Relaxed structures from a DFT study of Ir on Ga's site in GaAlAs2 (P-4m2)

They can include metastable forms and reference structures, such as a clean host or a free molecule. Learned potentials proposed many of the starting structures, and made any amorphous part.

A periodic cell (Al24As48Ga23Ir, charge -1, atomic moments summing to 1.9 μB), relaxed in r2SCAN:
96
Lattice="8.0284 0 -11.3381 4.0142 12.0426 -5.6691 8.0284 4.0142 11.3381" pbc="T T T"
Al 10.055 10.033 -14.189
As 10.034 8.028 -12.763
As 10.037 12.042 -12.77
As 14.046 12.041 -12.772
Ir 8.028 0.004 -11.335
Ga 8.028 4.004 -11.31
Ga 8.031 8.031 -11.336
Ga 12.04 8.028 -11.342
Ga 8.037 12.041 -11.341
Ga 12.041 12.043 -11.349
As 8.031 1.988 -9.93
As 8.027 6.032 -9.908
As 12.044 6.021 -9.917
As 8.033 10.037 -9.918
As 12.048 10.037 -9.92
As 16.056 14.048 -9.919
Al 6.039 2.012 -8.516
Al 10.021 2.013 -8.512
Al 6.022 6.035 -8.497
Al 10.036 6.028 -8.502
Al 10.041 10.037 -8.509
Al 14.054 10.038 -8.505
Al 6.027 10.054 -8.491
As 6.021 4.022 -7.094
As 10.038 4.022 -7.09
As 6.017 8.039 -7.084
As 10.035 8.034 -7.09
As 14.05 8.031 -7.09
As 6 12.04 -7.068
As 10.05 12.044 -7.098
As 14.059 12.043 -7.089
Ga 4.019 4.011 -5.669
Ga 8.027 4.013 -5.675
Ga 12.042 4.017 -5.667
Ga 8.024 8.035 -5.669
Ga 12.039 8.027 -5.669
Ga 8.021 12.046 -5.691
Ga 12.049 12.042 -5.673
Ga 16.071 12.046 -5.666
Ga 4.018 8.04 -5.641
As 8.029 2.005 -4.251
As 8.027 6.021 -4.252
As 8.024 10.043 -4.252
As 4.019 10.059 -4.267
As 16.063 14.058 -4.251
As 4.017 2.005 -4.25
As 4.014 6.009 -4.243
As 12.04 6.024 -4.246
As 12.044 10.036 -4.245
As 16.058 10.035 -4.244
As 12.042 14.048 -4.246
Al 2.015 1.988 -2.818
Al 6.024 2.01 -2.837
Al 10.035 2.007 -2.839
Al 2.01 6.013 -2.827
Al 6.021 6.017 -2.835
Al 10.031 6.025 -2.836
Al 14.046 6.006 -2.818
Al 6.007 10.029 -2.847
Al 10.028 10.037 -2.84
Al 14.051 10.031 -2.827
Al 14.057 14.052 -2.84
As 1.998 4.008 -1.417
As 6.016 4.014 -1.417
As 10.021 4.015 -1.431
As 14.073 4.013 -1.403
As 6.022 8.023 -1.42
As 10.038 8.033 -1.42
As 14.056 8.026 -1.417
As 10.034 12.042 -1.421
As 14.048 12.046 -1.421
Ga 4.004 4.007 0.001
Ga 8.023 4.013 -0.002
Ga 12.05 4.015 -0.028
Ga 8.027 8.026 0
Ga 12.048 8.022 0.003
Ga 8.018 12.046 -0.009
Ga 12.04 12.047 0.008
As 4.01 2.002 1.422
As 8.028 6.02 1.424
As 12.047 6.013 1.421
As 8.032 10.037 1.42
As 12.042 10.034 1.424
As 12.043 14.053 1.431
Al 6.015 2.007 2.832
Al 6.021 6.022 2.837
Al 10.043 6.021 2.832
Al 10.037 10.043 2.841
Al 10.033 14.066 2.848
As 6.025 4.014 4.248
As 10.039 4.015 4.247
As 10.034 8.028 4.248
As 10.047 12.048 4.252
Ga 8.033 4.016 5.677
Ga 8.029 8.021 5.679
As 8.03 6.017 7.104

A periodic cell (Al24As48Ga23Ir, charge +1, atomic moments summing to 0.6 μB), relaxed in r2SCAN with forces of up to 0.10 eV/Å left:
96
Lattice="8.0284 0 -11.3381 4.0142 12.0426 -5.6691 8.0284 4.0142 11.3381" pbc="T T T"
As 10.043 8.039 -12.778
As 10.034 12.049 -12.74
As 14.05 12.05 -12.738
Ir 8.046 0.064 -11.337
Ga 12.036 8.035 -11.342
Ga 12.043 12.044 -11.319
As 8.004 1.972 -9.867
As 8.029 6.007 -9.921
As 12.039 6.024 -9.927
As 8.036 10.025 -9.924
As 12.036 10.034 -9.914
As 16.058 14.053 -9.913
Al 10.054 2.007 -8.473
Al 10.039 6.022 -8.508
Al 10.034 10.028 -8.498
Al 14.043 10.031 -8.506
Al 14.054 14.047 -8.498
As 6.011 4.028 -7.066
As 10.03 4.024 -7.082
As 6.025 8.015 -7.098
As 10.04 8.021 -7.085
As 14.043 8.023 -7.1
As 5.941 11.987 -7.106
As 10 12.042 -7.094
As 14.033 12.038 -7.095
Ga 8.024 4.011 -5.659
Ga 12.047 4.009 -5.672
Ga 8.03 8.018 -5.675
Ga 12.051 8.017 -5.664
Ga 7.995 12.037 -5.654
Ga 12.022 12.039 -5.672
Ga 16.043 12.031 -5.678
As 8.023 10.027 -4.256
As 12.036 10.029 -4.255
As 16.055 10.026 -4.256
As 4.01 10.131 -4.311
As 12.035 14.046 -4.256
As 16.055 14.041 -4.257
As 4.004 2.001 -4.237
As 8.028 2.009 -4.237
As 4.014 6.047 -4.247
As 8.033 6.019 -4.245
As 12.053 6.001 -4.234
Al 14.047 10.03 -2.851
Al 6.016 2.012 -2.83
Al 6.025 6.026 -2.839
Al 10.041 6.019 -2.833
Al 14.084 6.033 -2.843
Al 10.034 10.031 -2.842
Al 18.059 10.039 -2.843
Al 6.036 10.071 -2.834
Al 14.043 14.044 -2.846
Al 18.043 14.083 -2.836
As 2.005 4.012 -1.419
As 6.034 4.02 -1.422
As 10.07 4.014 -1.422
As 14.145 3.979 -1.408
As 6.001 8.043 -1.441
As 10.031 8.028 -1.43
As 14.046 8.025 -1.424
As 10.029 12.039 -1.438
As 14.048 12.034 -1.438
Ga 4.023 4.018 -0.005
Ga 8.049 4.014 0.001
Ga 12.077 4.014 0.019
Ga 8.022 8.036 -0.019
Ga 12.033 8.028 -0.006
Ga 16.05 8.013 -0.01
Ga 8.045 12.038 0.009
Ga 12.039 12.03 -0.027
Ga 16.051 12.036 -0.019
As 4 2.01 1.414
As 8.023 6.028 1.406
As 12.046 6.025 1.418
As 8.022 10.029 1.418
As 12.04 10.034 1.409
As 12.042 14.038 1.384
Al 6.014 2.006 2.825
Al 6.018 6.021 2.822
Al 10.029 6.02 2.821
Al 10.034 10.023 2.821
Al 14.041 10.024 2.824
Al 10.059 14.01 2.806
Al 14.037 13.997 2.789
Al 14.008 6.031 2.88
As 6.013 4.014 4.232
As 10.034 4.011 4.23
As 10.028 8.022 4.239
As 10.025 12.029 4.24
Ga 8.024 4.008 5.641
Ga 12.038 12.062 5.64
Ga 12.026 4.009 5.67
Ga 8.019 8.03 5.652
Ga 12.016 8.039 5.676
As 8.03 6.014 7.063
Al 10.005 6.033 8.495

A periodic cell (Al12As24Ga11Ir, charge +1, net moment 1 μB), relaxed in HSE06:
48
Lattice="-4.0142 -8.0284 -5.6691 4.0142 -8.0284 5.6691 -8.0284 4.0142 5.6691" pbc="T T T"
Al -6.042 -6.042 -2.813
As -2.007 -12.057 -1.418
As -6.019 -8.028 -1.403
As -2.001 -8.028 -1.389
As -6.06 -4.02 -1.421
As -2.035 -4.001 -1.426
Ga -4.013 -12.038 0.005
Ga -4.016 -8.025 0.025
Ga -8.091 -4.02 0.016
Ga -4.041 -4.015 0.009
Ir -0.039 -0.002 0.022
As 0.022 -14.133 1.441
As 0.011 -10.07 1.42
As -4.02 -10.045 1.437
As -8.035 -6.024 1.423
As -4.011 -6.017 1.429
As 0.008 -5.995 1.417
As -8.032 -2.002 1.408
As -4.008 -2.003 1.42
As 0.029 -1.93 1.442
Al -6.058 -10.02 2.807
Al -2.001 -10.049 2.833
Al -6.022 -6.018 2.829
Al -1.997 -6.017 2.831
Al -6.026 -2.007 2.819
Al -2.019 -1.986 2.849
Al -10.001 -6.008 2.874
Al -10 -2.023 2.863
As -6.005 -8.038 4.227
As -1.952 -8.036 4.228
As 2.107 -8.022 4.213
As -6.029 -4.011 4.229
As -1.991 -4.01 4.231
As -6.036 0.003 4.229
As -6.158 -12.04 4.266
Ga -8.009 -8.075 5.636
Ga -3.98 -8.043 5.635
Ga -4.014 -4.014 5.633
Ga -8.039 0.041 5.638
Ga 0.052 -8.025 5.686
Ga -8.012 -4.014 5.676
Ga -4.03 0.015 5.656
As -4.013 -6.03 7.039
As -4.018 -2.006 7.042
As -0.006 -6.009 7.101
Al -5.992 -6.052 8.463
Al -2.047 -6.04 8.479
Al -5.994 -1.973 8.462

A periodic cell (Al12As24Ga11Ir, charge -1, net moment 3 μB), relaxed in HSE06:
48
Lattice="-4.0142 -8.0284 -5.6691 4.0142 -8.0284 5.6691 -8.0284 4.0142 5.6691" pbc="T T T"
Ir -4.01 -8.026 -5.661
Al -6.001 -6.013 -2.856
Al -2.026 -10.048 -2.849
Al -2.023 -6.007 -2.845
As -2.006 -12.055 -1.431
As -6.021 -8.025 -1.441
As -2.002 -8.028 -1.444
As -6.019 -4.011 -1.428
As -1.992 -4.004 -1.426
Ga -0.012 -12.068 0.016
Ga -4.008 -8.024 -0.017
Ga -0.006 -8.027 -0.002
Ga -8.045 -4.009 -0.023
Ga -4.005 -4.004 -0.011
Ga 0.003 -3.995 0.017
As 0.009 -14.076 1.408
As -4.017 -10.029 1.41
As 0.003 -10.039 1.411
As -8.032 -6.018 1.415
As -4.012 -6.017 1.414
As 0.004 -6.021 1.42
As -8.035 -2.008 1.417
As -4.01 -2.002 1.416
As 0.004 -1.985 1.403
Al -6.018 -10.057 2.847
Al -2.006 -10.036 2.826
Al 2.002 -10.017 2.847
Al -6.025 -6.028 2.829
Al -2.005 -6.026 2.834
Al -6.021 -2 2.824
Al -1.985 -2.01 2.816
Al 2.007 -6.051 2.85
As -6.036 -8.033 4.241
As -2.018 -8.034 4.244
As -6.024 -4.013 4.235
As -2.016 -4.015 4.242
As -6.023 0.003 4.239
As -6.052 -12.041 4.266
As 2.048 -8.038 4.268
Ga 0.024 -8.029 5.641
Ga -4.027 -8.026 5.668
Ga -4.019 -4.021 5.677
Ga 0.002 -4.022 5.666
Ga -4.011 -0.002 5.665
As -4.017 -6.025 7.1
As 0.001 -6.031 7.085
As -4.015 -2.01 7.093
Al -2 -5.999 8.516

A periodic cell (Al12As24Ga11Ir, charge -2, net moment 2 μB), relaxed in HSE06:
48
Lattice="-4.0142 -8.0284 -5.6691 4.0142 -8.0284 5.6691 -8.0284 4.0142 5.6691" pbc="T T T"
Al -5.95 -6.013 -2.868
Al -2.006 -10.068 -2.807
Al -2.012 -5.986 -2.809
As -1.987 -12.089 -1.416
As -6.013 -8.019 -1.435
As -1.992 -8.026 -1.432
As -6.024 -4.013 -1.428
As -1.974 -3.973 -1.408
Ga -8.021 -8.023 -0.004
Ga -4.002 -8.026 -0.006
Ga -0.005 -8.029 0.005
Ga -8.086 -4.004 -0.047
Ga -4.003 -3.989 -0.017
Ga -0.01 -12.15 0.055
Ga 0.01 -3.914 0.055
As 0.067 -14.164 1.426
As -0.008 -10.068 1.379
As -4.02 -10.039 1.417
As -8.033 -6.01 1.419
As -4.01 -6.006 1.416
As -0.016 -5.993 1.381
As -8.032 -2.009 1.425
As -3.983 -1.994 1.423
As 0.069 -1.911 1.442
Al -1.997 -10.04 2.824
Al 1.981 -10.022 2.813
Al -6.028 -6.036 2.83
Al -1.999 -6.029 2.833
Al 1.979 -6.041 2.807
Al -6.008 -1.984 2.82
Al -1.936 -2.001 2.812
Al -6.024 -10.093 2.865
As 1.983 -8.029 4.148
As -6.048 -8.048 4.24
As -2.022 -8.037 4.247
As -6.024 -4.01 4.228
As -2.011 -4.016 4.24
As -6.024 0.018 4.243
As -6.138 -12.042 4.32
Ga 0.047 -8.025 5.621
Ir 3.871 -8.044 5.633
Ga -4.035 -8.033 5.663
Ga -4.017 -4.025 5.672
Ga 0.013 -4.035 5.667
As -4.01 -6.029 7.097
As 0.018 -6.036 7.096
As -4.013 -2.009 7.086
Al -1.991 -5.966 8.531

A periodic cell (Al12As24Ga11Ir, charge -3, net moment 1 μB), relaxed in HSE06:
48
Lattice="-4.0142 -8.0284 -5.6691 4.0142 -8.0284 5.6691 -8.0284 4.0142 5.6691" pbc="T T T"
Al -5.954 -5.997 -2.88
Al -2.052 -10.061 -2.84
Al -2.058 -5.983 -2.839
As -1.992 -8.02 -1.453
As -2.003 -12.082 -1.43
As -6.02 -8.008 -1.445
As -5.975 -3.991 -1.432
As -1.952 -3.974 -1.421
Ga -8.018 -8.027 0.007
Ga -3.998 -8.012 -0.026
Ga -0.019 -8.022 0.01
Ga -8.018 -3.99 -0.047
Ga -3.971 -3.972 -0.022
Ga -0.044 -12.164 0.079
Ga 0.012 -3.893 0.08
As 0.022 -14.218 1.393
As 0 -10.059 1.388
As -4.019 -10.021 1.395
As -8.042 -6.004 1.423
As -4.021 -5.997 1.41
As -0.01 -5.991 1.398
As -8.044 -1.999 1.436
As -3.998 -1.988 1.43
As 0.024 -1.85 1.408
Al -2.002 -10.025 2.816
Al -6.038 -6.036 2.838
Al -2.012 -6.028 2.831
Al -6.019 -1.974 2.833
Al -1.942 -2 2.808
Al -6.005 -10.087 2.864
Al 1.981 -9.979 2.856
Al 1.978 -6.09 2.858
As -2.069 -8.031 4.244
As -6.031 -4.006 4.238
As -2.027 -4.018 4.243
As -6.005 -12.031 4.279
As -6.078 -8.043 4.254
As 2.02 -8.037 4.262
As -6.024 0.029 4.256
Ga 0.02 -8.034 5.598
Ga -4.066 -8.023 5.673
Ga -4.022 -4.027 5.689
Ga 0.004 -4.038 5.666
As -4.016 -6.026 7.123
As 0.016 -6.05 7.079
As -4.018 -2.011 7.111
Al -1.972 -5.954 8.531
Ir -4.008 -4.025 11.215

A periodic cell (Al12As24Ga11Ir, charge -1, net moment 1 μB), relaxed in HSE06 with forces of up to 0.13 eV/Å left:
48
Lattice="-4.0142 -8.0284 -5.6691 4.0142 -8.0284 5.6691 -8.0284 4.0142 5.6691" pbc="T T T"
Al -5.988 -6.028 -2.846
As -1.988 -12.085 -1.429
As -6.016 -8.019 -1.417
As -1.978 -8.027 -1.402
As -6.024 -4.011 -1.436
As -1.984 -3.975 -1.432
Ga 0.005 -12.2 0.018
Ga -8.027 -8.022 -0.004
Ga -4.002 -8.024 0.003
Ga -8.083 -4.014 -0.049
Ga -4.005 -3.995 -0.02
As 0.014 -10.104 1.373
As -4.014 -10.043 1.414
As -8.017 -6.012 1.413
As -4.004 -6.006 1.413
As -0.01 -5.952 1.362
As -8.019 -2.012 1.406
As -3.982 -1.994 1.411
As 0.055 -14.241 1.463
As 0.092 -1.834 1.477
Al -6.025 -10.099 2.841
Al -1.987 -10.046 2.811
Al -6.017 -6.037 2.826
Al -1.991 -6.022 2.819
Al -6.006 -1.99 2.813
Al -1.957 -1.978 2.82
Al -9.983 -6.031 2.882
Al -10.002 -2.002 2.864
As 1.973 -8.005 4.126
As -6.036 -8.063 4.224
As -2.006 -8.039 4.225
As -6.021 -4.012 4.221
As -1.992 -4.01 4.22
As -6.016 0.021 4.228
As -6.141 -12.059 4.308
Ga -4.019 -8.04 5.641
Ga 0.038 -8.026 5.621
Ir 3.85 -8.046 5.62
Ga -4.006 -4.023 5.642
Ga -8.01 -4.014 5.682
Ga 0.017 -4.027 5.66
Ga -8.011 0.151 5.683
As -3.995 -6.031 7.064
As 0.017 -6.033 7.081
As -4.004 -2.017 7.062
Al -6.035 -1.997 8.434
Al -6.016 -6.014 8.455
Al -1.992 -5.98 8.5

A periodic cell (Al12As24Ga11Ir, charge +2), relaxed in DD-RSH-CAM with forces of up to 0.17 eV/Å left:
48
Lattice="-4.0142 -8.0284 -5.6691 4.0142 -8.0284 5.6691 -8.0284 4.0142 5.6691" pbc="T T T"
Ir -4.011 -8.026 -5.63
Al -6.068 -6.054 -2.839
As -6.048 -4.031 -1.452
As -2.046 -4.04 -1.463
As -2.031 -12.022 -1.436
As -6.008 -8.034 -1.426
As -2.016 -8.035 -1.417
Ga -4.035 -12.016 -0.002
Ga -4.017 -8.036 0.019
Ga -8.032 -4.029 0.037
Ga -4.041 -4.034 -0.008
As -0.008 -1.981 1.336
As -0.021 -14.091 1.355
As -8.016 -6.039 1.425
As -4.003 -6.024 1.419
As -8.02 -1.997 1.403
As -4.023 -2.025 1.412
As -4.029 -10.047 1.456
As 0.017 -10.032 1.457
As 0.027 -6.028 1.454
Al -6.063 -10.006 2.828
Al -2.009 -10.041 2.838
Al -10.017 -5.99 2.811
Al -6.002 -6.014 2.823
Al -2.001 -6.014 2.827
Al -10.012 -2.054 2.803
Al -6.024 -2.025 2.819
Al -2.035 -1.979 2.816
As -5.993 -8.021 4.228
As -1.956 -8.027 4.224
As -6.022 -4.016 4.226
As -1.993 -3.996 4.203
As -6.016 -0.015 4.219
As -6.131 -12.039 4.314
As 2.117 -8.026 4.33
Ga -8.015 -7.981 5.593
Ga -3.977 -8.027 5.647
Ga -4.007 -4.007 5.627
Ga -8.038 -0.057 5.583
Ga -0.003 -8.021 5.733
Ga -8.014 -4.014 5.653
Ga -4.013 0.004 5.652
As -4.012 -6.011 7.056
As -0.038 -5.98 7.108
As -4.01 -2.013 7.059
Al -5.971 -6.052 8.493
Al -2.064 -6.047 8.502
Al -5.965 -1.969 8.498

A periodic cell (Al12As24Ga11Ir, charge +1, net moment 1 μB), relaxed in DD-RSH-CAM with forces of up to 0.16 eV/Å left:
48
Lattice="-4.0142 -8.0284 -5.6691 4.0142 -8.0284 5.6691 -8.0284 4.0142 5.6691" pbc="T T T"
Al -6.042 -6.043 -2.817
As -2.005 -12.056 -1.423
As -6.017 -8.027 -1.408
As -2.003 -8.028 -1.395
As -6.068 -4.021 -1.426
As -2.035 -4.003 -1.431
Ga -4.013 -12.036 0.004
Ga -4.015 -8.028 0.027
Ga -8.1 -4.022 0.016
Ga -4.045 -4.013 0.006
Ir -0.037 -0.002 0.019
As 0.021 -14.147 1.442
As 0.012 -10.072 1.423
As -4.021 -10.048 1.448
As -8.035 -6.025 1.431
As -4.01 -6.015 1.431
As 0.009 -5.993 1.425
As -8.033 -2 1.41
As -4.008 -2.004 1.427
As 0.029 -1.917 1.44
Al -6.061 -10.024 2.81
Al -1.998 -10.049 2.834
Al -6.02 -6.018 2.829
Al -1.998 -6.017 2.832
Al -6.027 -2.007 2.819
Al -2.015 -1.984 2.845
Al -10.005 -6.008 2.872
Al -10.001 -2.024 2.86
As -6.006 -8.038 4.222
As -1.943 -8.036 4.225
As 2.121 -8.021 4.212
As -6.028 -4.011 4.224
As -1.992 -4.009 4.224
As -6.039 0.004 4.223
As -6.17 -12.039 4.266
Ga -8.008 -8.084 5.639
Ga -3.977 -8.041 5.631
Ga -4.013 -4.016 5.633
Ga -8.04 0.046 5.641
Ga 0.064 -8.025 5.686
Ga -8.012 -4.013 5.676
Ga -4.031 0.017 5.654
As -4.013 -6.032 7.047
As -4.018 -2.005 7.045
As -0.009 -6.007 7.105
Al -5.992 -6.049 8.467
Al -2.048 -6.036 8.482
Al -5.992 -1.975 8.465

A periodic cell (Al12As24Ga11Ir, net moment 2 μB), relaxed in DD-RSH-CAM with forces of up to 0.11 eV/Å left:
48
Lattice="-4.0142 -8.0284 -5.6691 4.0142 -8.0284 5.6691 -8.0284 4.0142 5.6691" pbc="T T T"
Al -6.044 -6.033 -2.829
As -2.01 -12.056 -1.439
As -6.028 -8.025 -1.415
As -2 -8.026 -1.417
As -6.017 -4.013 -1.436
As -2.006 -4.002 -1.445
Ga -4.012 -8.025 0.005
Ga -8.035 -4.02 -0.015
Ga -4.01 -4.01 -0.006
As -0.012 -14.175 1.444
As 0.014 -10.073 1.415
As -4.016 -10.037 1.426
As -8.025 -6.019 1.428
As -4.013 -6.015 1.424
As 0.003 -5.985 1.415
As -8.029 -2.007 1.412
As -4.014 -2.005 1.421
As 0.013 -1.889 1.44
Al -6.027 -10.058 2.83
Al -1.999 -10.041 2.824
Al -10.018 -6.011 2.846
Al -6.021 -6.027 2.836
Al -2.005 -6.019 2.829
Al -10.024 -2.02 2.833
Al -6.026 -2.003 2.825
Al -2.011 -1.986 2.835
As -6.027 -8.047 4.23
As -2.006 -8.033 4.228
As -6.026 -4.012 4.23
As -2.009 -4.01 4.226
As -6.022 0.008 4.23
As -6.052 -12.049 4.267
As 2.038 -8.018 4.267
Ga -8.031 -8.109 5.656
Ga -4.015 -8.029 5.656
Ga 0.009 -8.03 5.654
Ga -8.021 -4.012 5.675
Ga -4.016 -4.02 5.659
Ga -0.002 -4.011 5.663
Ga -4.023 0.001 5.677
Ga -8.027 0.073 5.654
As -4.011 -6.026 7.088
As -0.008 -6.02 7.082
As -4.017 -2.016 7.086
Al -6.009 -6.007 8.499
Al -2.008 -6.011 8.497
Al -6.017 -2.014 8.493
Ir -4.016 -4.014 11.318

A periodic cell (Al12As24Ga11Ir, charge -1, net moment 3 μB), relaxed in DD-RSH-CAM:
48
Lattice="-4.0142 -8.0284 -5.6691 4.0142 -8.0284 5.6691 -8.0284 4.0142 5.6691" pbc="T T T"
Ir -4.01 -8.025 -5.662
Al -6.001 -6.012 -2.856
Al -2.029 -10.05 -2.849
Al -2.022 -6.005 -2.844
As -2.003 -8.027 -1.451
As -2.003 -12.056 -1.435
As -6.019 -8.024 -1.446
As -6.023 -4.011 -1.431
As -1.989 -4.002 -1.43
Ga -0.011 -12.074 0.019
Ga -4.007 -8.026 -0.017
Ga -0.006 -8.025 -0.004
Ga -8.048 -4.011 -0.022
Ga -4.005 -4.002 -0.014
Ga 0.003 -3.993 0.02
As 0.008 -14.082 1.416
As -4.016 -10.031 1.417
As 0.003 -10.039 1.412
As -8.033 -6.02 1.424
As -4.012 -6.015 1.416
As 0.003 -6.022 1.426
As -8.036 -2.006 1.42
As -4.009 -2.004 1.424
As 0.004 -1.98 1.406
Al -6.018 -10.058 2.846
Al -2.003 -10.036 2.827
Al 1.998 -10.016 2.847
Al 2.007 -6.052 2.85
Al -6.023 -6.027 2.829
Al -2.007 -6.026 2.835
Al -6.023 -2 2.824
Al -1.982 -2.01 2.817
As -6.038 -8.034 4.235
As -2.015 -8.035 4.241
As -6.022 -4.013 4.231
As -2.019 -4.016 4.237
As -6.026 0.004 4.233
As -6.054 -12.04 4.262
As 2.051 -8.037 4.262
Ga 0.028 -8.031 5.641
Ga -4.027 -8.024 5.666
Ga -4.019 -4.024 5.68
Ga 0.002 -4.02 5.663
Ga -4.012 0 5.662
As -4.017 -6.029 7.11
As 0.002 -6.03 7.086
As -4.015 -2.007 7.096
Al -1.997 -5.997 8.515

A periodic cell (Al12As24Ga11Ir, charge -2, net moment 2 μB), relaxed in DD-RSH-CAM:
48
Lattice="-4.0142 -8.0284 -5.6691 4.0142 -8.0284 5.6691 -8.0284 4.0142 5.6691" pbc="T T T"
Al -5.948 -6.011 -2.868
Al -2.008 -10.069 -2.805
Al -2.012 -5.985 -2.809
As -1.983 -12.09 -1.42
As -6.011 -8.018 -1.441
As -1.993 -8.026 -1.438
As -6.029 -4.012 -1.431
As -1.971 -3.972 -1.413
Ga -8.022 -8.021 -0.007
Ga -4.001 -8.028 -0.006
Ga -0.004 -8.027 0.004
Ga -8.09 -4.006 -0.045
Ga -4.003 -3.987 -0.02
Ga -0.009 -12.158 0.058
Ga 0.011 -3.909 0.057
As 0.068 -14.175 1.431
As -0.009 -10.07 1.378
As -4.02 -10.04 1.424
As -8.034 -6.012 1.428
As -4.011 -6.005 1.417
As -0.019 -5.991 1.385
As -8.034 -2.008 1.428
As -3.981 -1.996 1.432
As 0.07 -1.904 1.446
Al -1.995 -10.04 2.824
Al 1.979 -10.021 2.811
Al -6.026 -6.035 2.83
Al -2.001 -6.029 2.833
Al 1.979 -6.04 2.803
Al -6.01 -1.984 2.82
Al -1.931 -2.002 2.814
Al -6.024 -10.098 2.865
As 1.984 -8.027 4.14
As -6.051 -8.049 4.233
As -2.017 -8.038 4.244
As -6.021 -4.01 4.223
As -2.014 -4.016 4.235
As -6.027 0.02 4.235
As -6.143 -12.041 4.321
Ga 0.052 -8.027 5.623
Ir 3.863 -8.046 5.632
Ga -4.035 -8.031 5.661
Ga -4.017 -4.027 5.676
Ga 0.013 -4.032 5.665
As -4.008 -6.033 7.106
As 0.02 -6.034 7.099
As -4.012 -2.006 7.089
Al -1.987 -5.96 8.533

A periodic cell (Al12As24Ga11Ir, charge -4), relaxed in DD-RSH-CAM:
48
Lattice="-4.0142 -8.0284 -5.6691 4.0142 -8.0284 5.6691 -8.0284 4.0142 5.6691" pbc="T T T"
Al -2.08 -10.067 -2.855
Al -5.941 -5.976 -2.887
Al -2.064 -5.957 -2.83
As -6.018 -8.005 -1.463
As -2.002 -8.014 -1.476
As -2.012 -12.082 -1.43
As -5.975 -3.977 -1.43
As -1.943 -3.965 -1.4
Ga -8.032 -3.986 -0.053
Ga -8.011 -8.03 0.01
Ga -3.998 -8.014 -0.026
Ga -0.03 -8.001 -0.002
Ga -3.969 -3.957 -0.012
Ga -0.065 -12.105 0.097
Ga 0.01 -3.915 0.12
As 0.035 -14.126 1.4
As -4.049 -10.017 1.412
As -0.028 -10.008 1.405
As -8.046 -5.999 1.432
As -4.026 -5.994 1.417
As -0.011 -6.013 1.432
As -3.993 -1.965 1.433
As 0.024 -1.848 1.363
As -8.046 -2.003 1.452
Al -2.029 -10.011 2.821
Al -6.042 -6.04 2.845
Al -2.019 -6.03 2.841
Al -6.013 -1.971 2.835
Al -1.918 -2.003 2.788
Al -6.036 -10.093 2.915
Al 1.96 -9.972 2.868
Al 1.979 -6.12 2.903
As -2.074 -8.028 4.25
As -6.029 -4.005 4.236
As -2.03 -4.015 4.238
As -6.032 -12.051 4.291
As 2.123 -8.066 4.291
As -6.089 -8.032 4.272
As -6.03 0.019 4.268
Ir -7.977 -11.981 5.615
Ga 0.066 -8.026 5.557
Ga -4.067 -8.017 5.689
Ga -4.02 -4.024 5.705
Ga -0.001 -4.034 5.671
As 0.028 -6.055 7.074
As -4.019 -6.024 7.148
As -4.027 -2.009 7.136
Al -1.954 -5.963 8.542

A periodic cell (Al12As24Ga11Ir, charge -3, net moment 1 μB), relaxed in DD-RSH-CAM with forces of up to 0.12 eV/Å left:
48
Lattice="-4.0142 -8.0284 -5.6691 4.0142 -8.0284 5.6691 -8.0284 4.0142 5.6691" pbc="T T T"
Al -5.951 -5.997 -2.882
Al -2.057 -10.063 -2.84
Al -2.061 -5.982 -2.84
As -6.018 -8.008 -1.45
As -1.992 -8.02 -1.46
As -2.001 -12.084 -1.435
As -5.982 -3.991 -1.436
As -1.949 -3.972 -1.427
Ga -8.018 -8.025 0.005
Ga -3.996 -8.013 -0.026
Ga -0.018 -8.02 0.009
Ga -8.023 -3.991 -0.044
Ga -3.971 -3.97 -0.025
Ga -0.045 -12.173 0.082
Ga 0.012 -3.887 0.081
As 0.023 -14.23 1.395
As 0 -10.061 1.388
As -4.019 -10.022 1.403
As -8.044 -6.006 1.431
As -4.022 -5.994 1.411
As -0.011 -5.988 1.402
As -8.047 -1.997 1.44
As -3.997 -1.99 1.438
As 0.025 -1.84 1.407
Al -2 -10.025 2.817
Al -6.037 -6.035 2.839
Al -2.014 -6.028 2.831
Al -6.021 -1.974 2.832
Al -1.936 -1.999 2.806
Al -6.007 -10.089 2.864
Al 1.978 -9.975 2.856
Al 1.977 -6.093 2.857
As -6.082 -8.044 4.248
As -2.063 -8.032 4.242
As -6.029 -4.005 4.234
As -2.031 -4.018 4.235
As -6.027 0.03 4.25
As -6.012 -12.031 4.28
As 2.029 -8.036 4.263
Ga 0.027 -8.037 5.601
Ga -4.066 -8.021 5.671
Ga -4.021 -4.03 5.693
Ga 0.003 -4.035 5.663
As -4.016 -6.029 7.133
As 0.018 -6.048 7.082
As -4.019 -2.009 7.114
Al -1.969 -5.95 8.532
Ir -4.006 -4.026 11.214

A periodic cell (Al12As24Ga11Ir), relaxed in DD-RSH-CAM:
48
Lattice="-4.0142 -8.0284 -5.6691 4.0142 -8.0284 5.6691 -8.0284 4.0142 5.6691" pbc="T T T"
Al -1.969 -10.034 -2.752
Al -6.008 -6.033 -2.804
Al -1.961 -6.012 -2.755
As -1.985 -12.087 -1.418
As -6.029 -8.022 -1.396
As -1.986 -8.025 -1.371
As -6.084 -4.013 -1.41
As -2.03 -3.965 -1.407
Ga -3.995 -12.056 0.006
Ga -4.016 -8.025 0.029
Ga -8.163 -4.016 -0.009
Ga -4.05 -3.999 0.017
Ga -0.01 -3.885 0.013
As -4.017 -10.051 1.437
As 0.002 -10.103 1.394
As -8.055 -6.015 1.431
As -4.017 -6.014 1.442
As -0.007 -5.966 1.395
As -8.041 -2.008 1.418
As -3.989 -1.985 1.433
As 0.065 -14.192 1.508
As 0.063 -1.862 1.5
Al -6.059 -10.054 2.801
Al -1.994 -10.057 2.828
Al -6.038 -6.025 2.827
Al -1.991 -6.019 2.829
Al -6.024 -1.991 2.815
Al -1.988 -1.983 2.86
As 2.115 -8.029 4.104
As -6.231 -12.049 4.248
As -6.012 -8.057 4.21
As -1.934 -8.042 4.217
As -6.029 -4.008 4.215
As -1.983 -4.016 4.231
As -6.053 0.025 4.217
Ga -3.977 -8.059 5.618
Ga 0.115 -8.025 5.643
Ga -4.013 -4.016 5.628
Ga -7.999 -8.163 5.674
Ir 3.902 -8.024 5.682
Ga -8.004 -4.015 5.692
Ga -4.046 0.026 5.653
As -4.009 -6.044 7.023
As -4.021 -1.999 7.035
As 0.021 -6.029 7.106
Al -6.007 -6.053 8.427
Al -6.014 -1.98 8.432
Al -2.036 -6.017 8.462
